PBEsol run on rhombohedral ordered Mg0.2Zn0.8S0.2Se0.8 [No. 160], +1.5% (10-10) biaxial strain finished: harmonic average of the effective mass of holes over crystal directions = 0.307 m0, strain energy Es = 3.182 meV per atom, mean biaxial stress (tension positive) = 1.581 GPa
r2SCAN run on monoclinic AlAgMgSe3 [No. 8], uniaxially strained by -3% along [010] finished: harmonic average of the effective mass of holes over crystal directions = 0.901 m0, strain energy Es = 4.187 meV per atom, tension-positive uniaxial stress = -1.793 GPa